First-principles data

Q: What does DFT-r2SCAN give for the yttrium zirconium nitride Y5Zr3N8 in R-3m?
A: The bulk modulus B0 is 204 GPa.

Q: What does DFT-HSE06 give for Gd8Si8O27 in P1?
A: The computed direct band gap is 5.54 eV and the computed band gap with SOC is 5.33 eV.

Q: What does the study of adsorption in HSE06+D4 (starting from r²SCAN's structures) give for the (100) surface plane of hafnium zinc arsenide HfZnAs2 in I-42d (slab: large)?
A: The ΔE_ads(CO) at the HSE06-D4 level is -1.12 eV.

Task: estimate the DFT-r2SCAN result for interstitial H in MgHfAs2 in R-3m.
Answer: Eb of one added H atom -1.09 eV, lattice volume expansion due to a single hydrogen interstitial 3.5 Å3 and change in total cell magnetisation on addition of one hydrogen atom 0.00 Bohr magnetons

Task: estimate the DFT-PBEsol result for the (11-1) surface of NiPt3Si4 in Pm (no spin).
Answer: surface energy 1.53 J/m²

Q: What does DFT-r2SCAN give for Ru2Ir2Cu in P-3m1?
A: The density ρ is 15.98 g cm⁻³, the formation energy ΔEcp relative to the most competing phases is 35 meV/atom, the cohesive energy per atom is 6.15 eV per atom and the D(EF) is 0.67 per eV per atom.

Q: What does rev-vdW-DF2 give for MgAsTe2Br in R-3m?
A: The atomic volume is 27.9 Å³ per atom.

Task: estimate the r²SCAN+rVV10 result for Y12O11(O2)7 in P1 (face: (1 1 -5)).
Answer: percentage area of the main crystallographic form in the equilibrium habit 53 % and {11−5} Wulff area fraction 24 %

Task: estimate the DFT-PBEsol result for the Nd-Ni-Sn compound Nd2Ni2Sn in Immm.
Answer: density ρ 8.43 g cm⁻³, formation energy ΔEcp relative to the most competing phases 1 meV/atom and D(EF) 0.81 per eV per atom

Task: estimate the DFT-r2SCAN result for Ir2Ga in Pnma.
Answer: shear modulus G 107 GPa and Young's modulus E 285 GPa

Q: What does DFT-r2SCAN give for the (12-32) surface plane of Zr-W-Os compound Zr2WOs3 in R-3m?
A: The surface energy is 2.88 J/m².

Q: What does r²SCAN+rVV10 give for the ruthenium cadmium arsenide RuCd7As16 in I222?
A: The largest atom-resolved magnetic moment is 1.20 Bohr magnetons, the magnetisation μ0M is 0.00 T and the energy advantage of parallel spin alignment over the best alternative arrangement is -4 meV per magnetic atom.

Q: What does DFT-r2SCAN give for the (01-12) surface plane of Sc-Fe-Co compound Sc2Fe3Co in R-3m?
A: The surface energy is 2.21 J/m².

Task: estimate the r²SCAN+rVV10 result for the (0001) surface plane of rubidium protactinium oxide RbPa3O8 in P-3m1.
Answer: VBM depth below vacuum 1.38 eV

Q: What does DFT-r2SCAN give for the rhodium platinum germanide RhPtGe2 in P21/m?
A: The magnetic moment is 0.00 μB/atom.

Q: What does DFT-r2SCAN give for Pb4ZnBeSi4O14 in P-4 (remark: without LO-TO splitting)?
A: The maximum zone-center phonon frequency (no LO-TO splitting) is 1031 cm-1.